First-principles data

At the rev-vdW-DF2 level, the band of the wag of CH2 bonded to two C (mixed with the twist of CH2 bonded to C and N; rock of CH2 bonded to C and N; the lower in wavenumber of 2 such; one mode per cell) at the reacting site after the step O-H* + SiMe3(NC4H8) → O-SiMe2(NC4H8)* + CH4 on α-cristobalite SiO2(101) with 4.9 single silanols per nm² (1.6 nm² cell) (remark: such values missed their lab check in r2SCAN+rVV10; the product may have lower forms) shows a harmonic frequency ω of 1226 cm^-1.
At the rev-vdW-DF2 level, the band of the skeletal bend at S bonded to C and three O (mixed with the bend of OH bonded to two Hf; the higher in wavenumber of 2 such; 4 modes per cell) at the reacting site after the step OH* + MeSO3H → O3SMe* + H2O on hydroxylated monoclinic HfO2(-111), with 2.3 terminal OH and 2.3 bridging OH per nm² (1.3 nm² cell) (remark: such values missed their lab check in r2SCAN+rVV10; the product may have lower forms) shows an intensity-weighted mean harmonic frequency of 511 cm^-1.
At the r²SCAN+rVV10 level, a gain peak (mostly the C-C stretch of CH bonded to two C) in the infrared difference spectrum (after less before, reacting groups only, field normal to the surface, 20 cm-1 line width) of the step Si-H* + CoCp2 → Si-C5H5* + CoH(C5H5) on H-terminated Si(100)-(2×1) (one H per dimer atom) (1.2 nm² cell) (remark: the product may have lower forms) shows a harmonic frequency ω of 1474 cm^-1.
At the r²SCAN+rVV10 level, a gain peak (mostly the C-N stretch of N bonded to C and Mo) in the infrared difference spectrum (after less before, reacting groups only, field normal to the surface, 20 cm-1 line width) of the step N-H* + Mo(NtBu)2(NMe2)2 → N-Mo(NtBu)2(NMe2)* + HNMe2 on β-Si3N4(0001) covered with NH2 (6.0 nm⁻²) and NH (6.0 nm⁻²) (1.5 nm² cell) (remark: such values missed their lab check in r2SCAN+rVV10; the product may have lower forms) shows a harmonic frequency ω of 1276 cm^-1.
At the r2SCAN level, an Al atom occupying a Ga lattice site next to an O self-interstitial in monoclinic InGaZnO4 (P2/m) (Ga and Zn ordered in rows, charge -2, C1 symmetry, further mode above the host's phonon bands: the highest of 4, largest on an O with 2 Ga and 2 Zn as neighbours) (remark: the structure may be metastable in r2SCAN) shows a harmonic frequency ω of 777 cm^-1.